Crystal & Space group & Theory & Result & expt. \\
\hline
tetragonal CsInTe2 & I4/mcm, tetragonal & r²SCAN+rVV10 & density ρ 5.38 g cm⁻³; energy relative to the most stable decomposition products -72 meV atom⁻¹; energy of cohesion 3.03 eV/atom & - \\
hexagonal TlYSe2 & P63/mmc, hexagonal & r²SCAN+rVV10 & density ρ 6.48 g cm⁻³; energy of cohesion 4.59 eV/atom & TlYSe2 (monoclinic): density 6.34 g/cm³ (X-ray) \\
cubic Cs2RbYF6 & Fm-3m, cubic & r²SCAN & density ρ 4.09 g cm⁻³; energy relative to the most stable decomposition products 11 meV atom⁻¹; energy of cohesion 4.72 eV/atom & - \\
trigonal ScZrMo2C4 & P-3m1, trigonal & GGA-PBEsol & density ρ 7.09 g cm⁻³; DOS(E_F) 0.41 per eV per atom & - \\
tetragonal HfGeAs & P4/nmm, tetragonal & r²SCAN & density ρ 9.78 g cm⁻³; energy relative to the most stable decomposition products 54 meV atom⁻¹; energy of cohesion 5.08 eV/atom; DOS(E_F) 0.31 per eV per atom & - \\
β-antimony tetroxide & - & r²SCAN & density ρ 6.61 g cm⁻³; energy relative to the most stable decomposition products -85 meV atom⁻¹; energy of cohesion 4.24 eV/atom & SbO2 (phase not stated): density 6.59 g/cm³, cohesive energy 4.1853 eV per atom (0 K) \\
hexagonal strontium digallide & P6/mmm, hexagonal & r²SCAN & density ρ 4.90 g cm⁻³; energy relative to the most stable decomposition products -55 meV atom⁻¹; energy of cohesion 3.09 eV/atom; DOS(E_F) 0.38 per eV per atom & - \\
trigonal Ac2Br3ClF2 & P3m1, trigonal & r²SCAN+rVV10 & density ρ 5.70 g cm⁻³; energy relative to the most stable decomposition products 17 meV atom⁻¹; energy of cohesion 5.12 eV/atom & - \\
TaO2Br & Cmcm & r²SCAN+rVV10 & density ρ 7.11 g cm⁻³; energy relative to the most stable decomposition products -15 meV atom⁻¹; energy of cohesion 6.41 eV/atom & - \\
Pb2GaNbO6 & R3 & r²SCAN & density ρ 8.82 g cm⁻³; energy relative to the most stable decomposition products 42 meV atom⁻¹; energy of cohesion 5.24 eV/atom & - \\
trigonal Cs3Sb2I3Br6 & P3m1, trigonal & r²SCAN+rVV10 & density ρ 4.50 g cm⁻³; energy relative to the most stable decomposition products 6 meV atom⁻¹; energy of cohesion 2.75 eV/atom & - \\
orthorhombic C3HSe & Cmcm, orthorhombic & r²SCAN+D4 & density ρ 2.61 g cm⁻³; energy relative to the most stable decomposition products 353 meV atom⁻¹ & - \\
orthorhombic Na5InO4 & Pmmn, orthorhombic & r²SCAN & density ρ 3.21 g cm⁻³; energy relative to the most stable decomposition products 6 meV atom⁻¹; energy of cohesion 3.48 eV/atom & - \\
orthorhombic iridium tetrafluoride & Fdd2, orthorhombic & optB86b-vdW & density ρ 6.98 g cm⁻³; energy relative to the most stable decomposition products -5 meV atom⁻¹; DOS(E_F) 0.61 per eV per atom & - \\
cubic cesium hydride & Pm-3m, cubic & r²SCAN+rVV10 & density ρ 4.17 g cm⁻³; energy relative to the most stable decomposition products -80 meV atom⁻¹; energy of cohesion 1.86 eV/atom & CsH (Fm-3m): density 3410 kg/m³ (298 K), cohesive energy 82 kcal/mol (atomization energy per formula unit) \\
hexagonal CaZn3 & P63/mmc, hexagonal & GGA-PBE & density ρ 4.83 g cm⁻³; energy relative to the most stable decomposition products 65 meV atom⁻¹; energy of cohesion 1.51 eV/atom; DOS(E_F) 0.45 per eV per atom & - \\
orthorhombic LiNiH3 & Cmmm, orthorhombic & r²SCAN & density ρ 3.13 g cm⁻³; energy relative to the most stable decomposition products 261 meV atom⁻¹; energy of cohesion 2.67 eV/atom; DOS(E_F) 0.18 per eV per atom & - \\
orthorhombic HgCdAsBr & Pmma, orthorhombic & r²SCAN+rVV10 & density ρ 6.38 g cm⁻³; energy relative to the most stable decomposition products 27 meV atom⁻¹; energy of cohesion 2.07 eV/atom & - \\
rhombohedral MoAl5 & R32, rhombohedral & r²SCAN & density ρ 4.22 g cm⁻³; energy of cohesion 4.19 eV/atom; DOS(E_F) 0.25 per eV per atom & MoAl5 (phase not stated): density 3.981 g/cm³ (X-ray) \\
rhombohedral InGeS & R-3m, rhombohedral & r²SCAN+rVV10 & density ρ 4.81 g cm⁻³; energy relative to the most stable decomposition products 23 meV atom⁻¹; energy of cohesion 3.72 eV/atom & - \\
LiGaSnS4 & I-4 & r²SCAN+rVV10 & density ρ 3.40 g cm⁻³; energy relative to the most stable decomposition products 46 meV atom⁻¹; energy of cohesion 3.78 eV/atom & - \\
tetragonal Pd5SnAs & P4/mmm, tetragonal & r²SCAN & density ρ 10.60 g cm⁻³; energy relative to the most stable decomposition products -30 meV atom⁻¹; energy of cohesion 4.28 eV/atom; DOS(E_F) 0.53 per eV per atom & - \\
tetragonal Ti2Nb2Hg & I4/mmm, tetragonal & r²SCAN+rVV10 & density ρ 9.05 g cm⁻³; energy relative to the most stable decomposition products -11 meV atom⁻¹; energy of cohesion 4.93 eV/atom; DOS(E_F) 0.95 per eV per atom & - \\
Fe2Co2BeB4 & Immm & r²SCAN & density ρ 6.38 g cm⁻³; energy of cohesion 5.47 eV/atom; DOS(E_F) 0.287 per eV per atom & - \\
trigonal Cd3MnS4 & P3m1, trigonal & r²SCAN+rVV10 & density ρ 4.48 g cm⁻³; energy relative to the most stable decomposition products 13 meV atom⁻¹; energy of cohesion 3.32 eV/atom & - \\
trigonal Na9Ga25N25 & P3m1, trigonal & GGA-PBEsol & density ρ 4.67 g cm⁻³; DOS(E_F) 0.09 per eV per atom & - \\
ZrF4 & C2/c & r²SCAN & density ρ 4.53 g cm⁻³; energy relative to the most stable decomposition products 6 meV atom⁻¹; energy of cohesion 5.88 eV/atom & density 4.66 g/cm³ (X-ray), cohesive energy 5.85 eV per atom (heats of formation) \\
monoclinic cesium uranyl chloride & C2/m, monoclinic & r²SCAN & density ρ 4.21 g cm⁻³; energy relative to the most stable decomposition products -96 meV atom⁻¹; energy of cohesion 4.52 eV/atom & - \\
rhombohedral tantalum dihydride & R3m, rhombohedral & r²SCAN & density ρ 13.21 g cm⁻³; energy relative to the most stable decomposition products 8 meV atom⁻¹; DOS(E_F) 0.26 per eV per atom & - \\
rhombohedral Ba3Au2Bi2 & R3m, rhombohedral & r²SCAN+rVV10 & density ρ 7.85 g cm⁻³; energy relative to the most stable decomposition products 131 meV atom⁻¹; energy of cohesion 3.63 eV/atom; DOS(E_F) 0.09 per eV per atom & - \\
Zn3(BO3)As & R3c & r²SCAN & density ρ 5.08 g cm⁻³; energy relative to the most stable decomposition products 148 meV atom⁻¹; energy of cohesion 4.12 eV/atom & - \\
cubic LiCdSb & F-43m, cubic & r²SCAN & density ρ 6.06 g cm⁻³; energy of cohesion 1.99 eV/atom; DOS(E_F) 0.472 per eV per atom & - \\